Computed values

DFT-PBEsol run on K2HfHF5 (Amm2), at 16 GPa finished: onset of strong absorption (10 per μm) = 5.659 eV, reflectance at 589 nm = 6.989 %, refractive index at 589 nm = 1.719, extinction coefficient at 589 nm = 0.000, extinction coefficient at 193 nm = 0.585
DFT (LDA) run on GeS (No. 129) (remark: doubtful) finished: onset of strong absorption (10 per μm) = 0.688 eV, reflectance at 589 nm = 65.38 %, refractive index at 589 nm = 5.639, extinction coefficient at 589 nm = 4.590, refractive index at 193 nm = 1.131, extinction coefficient at 193 nm = 1.919; vs measured: GeS (Pnma): refractive index = 3.267 (at 589 nm)
DD-RSH-CAM run on CsKTeF6 (No. 149), strained +2.4% in shear between [0001] and [11-20] finished: onset of strong absorption (10 per μm) = 8.525 eV, reflectance at 589 nm = 2.742 %, refractive index at 589 nm = 1.397, extinction coefficient at 589 nm = 0.000, refractive index at 193 nm = 1.506, extinction coefficient at 193 nm = 0.000
DFT-PBEsol run on FrRbK2Cl4 (No. 10), cell parameters taken from CsRbK2Cl4 finished: onset of strong absorption (10 per μm) = 5.757 eV, reflectance at 589 nm = 6.623 %, refractive index at 589 nm = 1.693, extinction coefficient at 589 nm = 0.000, refractive index at 193 nm = 2.086, extinction coefficient at 193 nm = 0.328
hybrid DFT (HSE06) run on YLuN2 (P-3m1), at 8 GPa finished: onset of strong absorption (10 per μm) = 1.668 eV, reflectance at 589 nm = 28.32 %, refractive index at 589 nm = 2.937, refractive index at 193 nm = 2.415, extinction coefficient at 193 nm = 0.846
r2SCANh run on CrRuP (No. 62), under 7.5 GPa finished: onset of strong absorption (10 per μm) = 1.290 eV, reflectance at 589 nm = 54.87 %, refractive index at 589 nm = 5.111, extinction coefficient at 589 nm = 2.820, refractive index at 193 nm = 1.937, extinction coefficient at 193 nm = 2.058
DFT-PBEsol run on BaPbAl4Se4Te4 (No. 21) finished: onset of strong absorption (10 per μm) = 2.440 eV, reflectance at 589 nm = 32.85 %, refractive index at 589 nm = 3.685, extinction coefficient at 589 nm = 0.056, refractive index at 193 nm = 1.485, extinction coefficient at 193 nm = 2.139
DFT (r2SCAN) run on YLuCu2Te4 (No. 10) finished: onset of strong absorption (10 per μm) = 1.771 eV, reflectance at 589 nm = 40.09 %, refractive index at 589 nm = 4.034, extinction coefficient at 589 nm = 1.263, refractive index at 193 nm = 1.840, extinction coefficient at 193 nm = 1.972